{"compound": "(-111)-oriented monoclinic HfO2 after surface hydroxylation (2.3 × 10¹⁴ terminal and 2.3 × 10¹⁴ bridging OH groups/cm²)", "system": "surface O atom (bonded to 3 Hf, and to Al of the adsorbate; 1.6 Å below the adsorbate-free surface's top heavy atom) beside the adsorbed product of the step O-H* + O-AlMe(OiPr)* → (O)2Al(OiPr)* + CH4 (earlier: AlMe2(OiPr) monomer binds at O-H and loses Me as CH4), adsorbed at an areal density of 0.76/nm²", "method": "HSE06 ΔSCF on r2SCAN+rVV10 geometries", "remark": "its lab check passed, but had no case like this; the product may have lower forms", "O 1s binding energy (referenced to the vacuum level of the adsorbate-free surface, calibrated to one measured line) [eV]": 535.37, "O 1s core-level shift with respect to the substrate line [eV]": 0.17}
{"compound": "OH-terminated m-ZrO2(001) (7.5 bridging OH nm⁻²)", "system": "surface O atom (bonded to 2 Zr, and to Hf of the adsorbate; 0.8 Å below the adsorbate-free surface's top heavy atom; one of 2 alike) beside the adsorbed product of the step O-HfCl3* + H2O → O-HfCl2(OH)* + HCl (earlier: HfCl4 binds at O-H and loses Cl as HCl), adsorbed at an areal density of 0.93/nm²", "method": "HSE06 ΔSCF on r2SCAN+rVV10 geometries", "remark": "its lab check passed, but had no case like this; the product may have lower forms", "O 1s binding energy (referenced to the vacuum level of the adsorbate-free surface, calibrated to one measured line) [eV]": 534.91, "O 1s core-level shift with respect to the substrate line [eV]": -0.14}
{"compound": "pristine palladium (111) substrate", "system": "O atom (bonded to H and C, and to Pd of the surface) of intact adsorbed EtOH, adsorbed at an areal density of 0.95/nm²", "method": "RPBE ΔSCF on r2SCAN+rVV10 geometries", "O 1s core-level binding energy (CLBE, Fermi-level reference, aligned to one measured peak) [eV]": 532.32}
{"compound": "hydroxylated anatase TiO2(001) surface (4.7 terminal OH/nm²)", "system": "surface O atom (bonded to Ti, and to Ti of the adsorbate; accepting an H bond from O; 0.1 Å above the adsorbate-free surface's top heavy atom) beside the adsorbed product of the step O-H* + Ti(NEtMe)4 → O-Ti(NEtMe)3* + HNEtMe, adsorbed at an areal density of 0.78/nm²", "method": "r2SCAN ΔSCF on r2SCAN+rVV10 geometries", "remark": "its lab check passed, but had no case like this; the real surface's full reconstruction is left out; the product may have lower forms", "O 1s binding energy (referenced to the vacuum level of the adsorbate-free surface, calibrated to one measured line) [eV]": 535.58, "O 1s core-level shift with respect to the substrate line [eV]": -0.08, "initial-state part of BE(O 1s) − BE(substrate O 1s) [eV]": -0.36, "final-state component of the O 1s CLS (referenced to the substrate line) [eV]": 0.28}
{"compound": "monoclinic HfO2(010) between Mo(110) electrodes with 5.6 more O per nm²", "system": "added O atom (bonded to 3 Hf at 2.07 to 2.11 Å; 3.8 Å into the monoclinic HfO2(010) from the electrode's outer plane) at interstitial O (3.8 Å into the monoclinic HfO2(010) from the electrode's outer plane) in a stack", "method": "LAK ΔSCF on r2SCAN geometries", "remark": "atoms' shifts narrowly missed their lab check; one small model of the interface; includes a wider rearrangement of the stack; atoms move off their sites; the oxide's binding energies are probably too high", "O 1s XPS peak position in binding energy (EF = 0, calibrated to one measured peak) [eV]": 530.77}
{"compound": "(101) surface of α-cristobalite SiO2 with a single-silanol density of 4.9 nm⁻²", "system": "O atom (in C5H5MgO3; bonded to 2 O) of the adsorbed product of the step O-Mg(C5H5)* + O3 → O-Mg(C5H5O3)* (earlier: MgCp2 binds at O-H and loses Cp as CpH), adsorbed at an areal density of 0.61/nm²", "method": "PBEsol ΔSCF on r2SCAN+rVV10 geometries", "remark": "its lab check passed, but had no case like this; the product may have lower forms; less sure, as electrons probably drifted into a level that the hole pulls down", "O 1s binding energy (referenced to the vacuum level of the adsorbate-free surface, calibrated to one measured line) [eV]": 539.39, "O 1s core-level shift with respect to the substrate line [eV]": 1.45}
{"compound": "GaN(0001) with OH (θ = 3/4) and H2O (θ = 1/4) coadsorbed on separate top-layer Ga atoms", "system": "surface O atom (bonded to H and Ga; accepting an H bond from O, donating an H bond to O; 0.1 Å below the adsorbate-free surface's top heavy atom; one of 2 alike) beside the adsorbed product of the step O-H* + ZnEt2 → O-ZnEt* + C2H6, adsorbed at an areal density of 0.95/nm²", "method": "PBEsol ΔSCF on r2SCAN+rVV10 geometries", "remark": "its lab check passed, but had no case like this; the slab has an unscreened polarization field; the surface is metastable, as it has a lower form; the slab's own field lowers the top's lines by roughly 0.2 eV against the substrate's; the product may have lower forms", "O 1s binding energy (referenced to the vacuum level of the adsorbate-free surface, calibrated to one measured line) [eV]": 536.41}
{"compound": "In2O3(111) (bixbyite, clean surface)", "system": "surface O atom (bonded to N of the adsorbate; 1.7 Å above the adsorbate-free surface's top heavy atom) beside reacted NF3 (split into NO (with O from the slab, on O) and 3 × F (on In)), adsorbed at an areal density of 0.56/nm²", "method": "r2SCAN ΔSCF on r2SCAN+rVV10 geometries", "remark": "its lab check passed, but had no case like this; other products may be lower; less sure, as electrons probably drifted into a level that the hole pulls down", "O 1s binding energy (referenced to the vacuum level of the adsorbate-free surface, calibrated to one measured line) [eV]": 538.68, "O 1s core-level shift with respect to the substrate line [eV]": 3.74, "final-state component of the O 1s CLS (referenced to the substrate line) [eV]": 0.78}
{"compound": "amorphous Al2O3 surface with OH at an areal density of 7.2 nm⁻²", "system": "surface O atom (bonded to H and 2 Al; donating an H bond to O; 2.5 Å below the adsorbate-free surface's top heavy atom) beside intact adsorbed octafluorocyclobutane, adsorbed at an areal density of 0.90/nm²", "method": "r2SCAN ΔSCF on r2SCAN+rVV10 geometries", "remark": "its lab check passed, but had no case like this; one small patch, and a learned potential made the glass; the surface is metastable, as it has a lower form; a bond of the surface opens", "O 1s binding energy (referenced to the vacuum level of the adsorbate-free surface, calibrated to one measured line) [eV]": 537.82, "O 1s core-level shift with respect to the substrate line [eV]": 1.78, "initial-state part of BE(O 1s) − BE(substrate O 1s) [eV]": 1.25, "final-state component of the O 1s CLS (referenced to the substrate line) [eV]": 0.53}
{"compound": "hydroxylated bixbyite Y2O3(111), with 3.1 bridging OH per nm²", "system": "surface O atom (bonded to 3 Y, and to Zn of the adsorbate; 0.4 Å below the adsorbate-free surface's top heavy atom) beside the adsorbed product of the step O-H* + ZnEt2 → O-ZnEt* + C2H6, coverage 0.52 per nm²", "method": "r2SCAN ΔSCF on r2SCAN+rVV10 geometries", "remark": "its lab check passed, but had no case like this; the product may have lower forms", "O 1s binding energy (referenced to the vacuum level of the adsorbate-free surface, calibrated to one measured line) [eV]": 532.95, "O 1s core-level shift with respect to the substrate line [eV]": 0.06, "initial-state part of BE(O 1s) − BE(substrate O 1s) [eV]": 0.10, "final-state component of the O 1s CLS (referenced to the substrate line) [eV]": -0.04}
{"compound": "amorphous Al2O3 layer contacted on both sides by Pt(111)", "system": "O atom (bonded to 4 Al at 1.82 to 2.16 Å; 2.8 Å into the amorphous Al2O3 from the electrode's outer plane) in a stack", "method": "r2SCAN ΔSCF", "remark": "atoms' shifts narrowly missed their lab check; one small model of the interface; the oxide's binding energies are probably too high", "O 1s XPS peak position in binding energy (EF = 0, calibrated to one measured peak) [eV]": 530.38}
{"compound": "hydroxylated wurtzite ZnO(10-10), with 3.0 terminal OH, 3.0 bridging OH and 3.0 H2O per nm²", "system": "surface O atom (bonded to H and Zn, and to Al of the adsorbate; accepting an H bond from O; 0.1 Å above the adsorbate-free surface's top heavy atom) beside the adsorbed product of the step O-H* + AlMe3 → O-AlMe2* + CH4, coverage 0.75 per nm²", "method": "HSE06 ΔSCF on r2SCAN+rVV10 geometries", "remark": "its lab check passed, but had no case like this; the product may have lower forms", "O 1s binding energy (referenced to the vacuum level of the adsorbate-free surface, calibrated to one measured line) [eV]": 537.20, "O 1s core-level shift with respect to the substrate line [eV]": 2.25}
{"compound": "AlN(0001), with OH on three in four of the top Al atoms and H2O on the rest", "system": "O atom (in C2H3O2; bonded to C, and to Al of the surface) of reacted acetic acid (split into C2H3O2 (on Al) and H (on O)), coverage 1.00 per nm²", "method": "HSE06 ΔSCF on r2SCAN+rVV10 geometries", "remark": "its lab check passed, but had no case like this; the slab has an unscreened polarization field; the surface is metastable, as it has a lower form; the slab's own field lowers the top's lines by roughly 0.55 eV against the substrate's; other products may be lower", "O 1s binding energy (referenced to the vacuum level of the adsorbate-free surface, calibrated to one measured line) [eV]": 537.28}
{"compound": "clean Si(111) 2×2, adatom/rest-atom reconstructed", "system": "O atom (bonded to H and C, and to Si of the surface) of intact adsorbed EtOH, adsorbed at an areal density of 0.65/nm²", "method": "HSE06 ΔSCF on r2SCAN+rVV10 geometries", "remark": "the real surface's full reconstruction is left out", "O 1s binding energy (referenced to the vacuum level of the adsorbate-free surface, calibrated to one measured line) [eV]": 539.55}
{"compound": "hydroxylated hexagonal La2O3(0001) (10.0 OH/nm²)", "system": "surface O atom (bonded to 2 La, and to Zr of the adsorbate; 0.2 Å below the adsorbate-free surface's top heavy atom) beside the adsorbed product of the step O-Zr(NMe2)3* + H2O → O-Zr(NMe2)2(OH)* + HNMe2 (earlier: Zr(NMe2)4 binds at O-H and loses NMe2 as HNMe2), adsorbed at an areal density of 0.83/nm²", "method": "PBEsol ΔSCF on r2SCAN+rVV10 geometries", "remark": "its lab check passed, but had no case like this; one of several forms of this termination; the surface is metastable, as it has a lower form; the product may have lower forms; a little less sure, as it converged slowly", "O 1s binding energy (referenced to the vacuum level of the adsorbate-free surface, calibrated to one measured line) [eV]": 532.61}
{"compound": "Ge(100)-(2×1) slab with one OH at the same end of every dimer in a row and one H at the opposite end", "system": "surface O atom (bonded to H, and to Hf of the adsorbate; donating an H bond to Cl; level with the adsorbate-free surface's top heavy atom) beside reacted HfCl4 (split into Cl3HHfO (with OH from the slab, on O) and Cl (on Ge)), adsorbed at an areal density of 0.78/nm²", "method": "r2SCAN ΔSCF on r2SCAN+rVV10 geometries", "remark": "its lab check passed, but had no case like this; other products may be lower", "O 1s binding energy (referenced to the vacuum level of the adsorbate-free surface, calibrated to one measured line) [eV]": 536.04}
{"compound": "TiN(001)/m-HfO2(010)/TiN(001) stack", "system": "O atom (bonded to 1 Si at 1.68 Å and 2 Hf at 2.15 to 2.31 Å; bonded to the added Si; 2.1 Å into the monoclinic HfO2(010) from the electrode's outer plane) at Si on Ti's site (0.5 Å outside the electrode's outer plane) in a stack", "method": "r2SCAN ΔSCF", "remark": "atoms' shifts narrowly missed their lab check; one small model of the interface; the stack has a lower, rebuilt form; the oxide's binding energies are probably too high", "O 1s XPS peak position in binding energy (EF = 0, calibrated to one measured peak) [eV]": 531.40}
{"compound": "bare cubic TaN(100), distorted", "system": "O atom (bonded to C; one of 2 alike) of intact adsorbed W(CO)6, coverage 0.65 per nm²", "method": "RPBE ΔSCF on r2SCAN+rVV10 geometries", "remark": "its lab check passed, but had no case like this; the thin slab distorts; the surface is metastable, as it has a lower form; a lower magnetic state wasn't used; the slab is probably too thin, so it may be 0.4 eV off; a charge-transfer final state, so the main line may lie higher", "O 1s core-level binding energy (CLBE, Fermi-level reference, aligned to one measured peak) [eV]": 532.79}
{"compound": "clean InP(110)", "system": "O atom (bonded to P of the surface; accepting an H bond from O) of reacted H2O2 (split into O (on P) and H2O (on In)), adsorbed at an areal density of 0.68/nm²", "method": "PBEsol ΔSCF on r2SCAN+rVV10 geometries", "remark": "its lab check passed, but had no case like this; other products may be lower", "O 1s binding energy (referenced to the vacuum level of the adsorbate-free surface, calibrated to one measured line) [eV]": 534.83}
{"compound": "bare Cu2O(111)", "system": "O atom (bonded to H and C) of intact adsorbed HCOOH, coverage 0.81 per nm²", "method": "PBEsol ΔSCF on r2SCAN+rVV10 geometries", "remark": "its lab check passed, but had no case like this; another termination may be more stable; the surface is metastable, as it has a lower form; partly dissociated, with a bond stretched by over 18%; includes a rearrangement of the slab; less sure, as electrons probably drifted into a level that the hole pulls down", "O 1s binding energy (referenced to the vacuum level of the adsorbate-free surface, calibrated to one measured line) [eV]": 537.93, "O 1s core-level shift with respect to the substrate line [eV]": 1.92}
{"compound": "hydroxylated β-Ga2O3(010) at a terminal OH coverage of 5.8 nm⁻² and a bridging OH coverage of 5.8 nm⁻²", "system": "O atom (in C2H6GaO3; bonded to O and Ga, and to Ga of the surface) of the adsorbed product of the step O-GaMe2* + O3 → O-GaMe(OOOMe)* (earlier: GaMe3 binds at O-H and loses Me as CH4), adsorbed at an areal density of 0.73/nm²", "method": "PBEsol ΔSCF on r2SCAN+rVV10 geometries", "remark": "its lab check passed, but had no case like this; the product may have lower forms", "O 1s binding energy (referenced to the vacuum level of the adsorbate-free surface, calibrated to one measured line) [eV]": 537.37, "O 1s core-level shift with respect to the substrate line [eV]": 1.60}
{"compound": "pristine tungsten (110) substrate", "system": "O atom (in C5H7O2; bonded to C, and to 2 W of the surface) of the adsorbed product of the step Cu(acac)2 → Cu(acac)* + acac*, adsorbed at an areal density of 0.88/nm²", "method": "r2SCAN ΔSCF on r2SCAN+rVV10 geometries", "remark": "its lab check passed, but had no case like this; the product may have lower forms", "O 1s core-level binding energy (CLBE, Fermi-level reference, aligned to one measured peak) [eV]": 531.63}
{"compound": "hydroxylated rutile SnO2(110), with 4.7 terminal OH and 4.7 bridging OH per nm²", "system": "O atom (in C2H6GaO; bonded to H and Ga; accepting an H bond from O, donating an H bond to O) of the adsorbed product of the step O-GaEt2* + H2O → O-GaEt(OH)* + C2H6 (earlier: GaEt3 binds at O-H and loses Et as C2H6), coverage 0.78 per nm²", "method": "r2SCAN ΔSCF on r2SCAN+rVV10 geometries", "remark": "its lab check passed, but had no case like this; the product may have lower forms", "O 1s binding energy (referenced to the vacuum level of the adsorbate-free surface, calibrated to one measured line) [eV]": 536.50, "O 1s core-level shift with respect to the substrate line [eV]": 0.50, "initial-state part of BE(O 1s) − BE(substrate O 1s) [eV]": -0.68, "final-state component of the O 1s CLS (referenced to the substrate line) [eV]": 1.18}
{"compound": "pristine rhodium (111) substrate", "system": "O atom (in C5H7O2; bonded to C, and to Rh of the surface) of the adsorbed product of the step Cu(acac)2 → Cu(acac)* + acac*, adsorbed at an areal density of 1.01/nm²", "method": "RPBE ΔSCF on r2SCAN+rVV10 geometries", "remark": "its lab check passed, but had no case like this; the product may have lower forms", "O 1s core-level binding energy (CLBE, Fermi-level reference, aligned to one measured peak) [eV]": 530.22}
{"compound": "Mo(110), with half a layer of O in threefold hollows (2×1)", "system": "surface O atom (bonded to 3 Mo, and to Ti of the adsorbate; 0.1 Å above the adsorbate-free surface's top heavy atom; one of 2 alike) beside reacted Ti(OiPr)4 (split into C9H21O3Ti (on Mo and O) and C3H7O (on Mo)), coverage 0.55 per nm²", "method": "r2SCAN ΔSCF on r2SCAN+rVV10 geometries", "remark": "its lab check passed, but had no case like this; other products may be lower", "O 1s core-level binding energy (CLBE, Fermi-level reference, aligned to one measured peak) [eV]": 530.56}